First-principles data

Task: estimate the r2SCAN+U result for FeBi3O6 [Cmc21, orthorhombic].
Answer: net magnetic moment μ 0.00 Bohr magnetons per atom

Task: estimate the DFT-r2SCAN result for MnLaSbO6 [P312, trigonal].
Answer: net magnetic moment μ 0.00 Bohr magnetons per atom

Q: What does r2SCAN+rVV10 give for NdZnAsO [P4/nmm] (remark: 4f moments left out)?
A: The net magnetic moment μ is 0.00 Bohr magnetons per atom.

Task: estimate the DFT-r2SCAN result for antifluorite Na2Te.
Answer: net magnetic moment μ 0.00 Bohr magnetons per atom

Q: What does DFT-r2SCAN give for IrAsTe [P213, cubic]?
A: The net magnetic moment μ is 0.00 Bohr magnetons per atom.

Task: estimate the r2SCAN+U+rVV10 result for MnVOF5·4H2O [P21, monoclinic] (remark: the magnetic order is undecided).
Answer: net magnetic moment μ 0.00 Bohr magnetons per atom

Task: estimate the DFT-r2SCAN result for Fe2Pr5B6 [R-3m, rhombohedral] (remark: 4f moments left out).
Answer: net magnetic moment μ 0.00 Bohr magnetons per atom

Q: What does r2SCAN+rVV10 give for Li2NaBP2O8 [P-1, triclinic]?
A: The net magnetic moment μ is 0.00 Bohr magnetons per atom.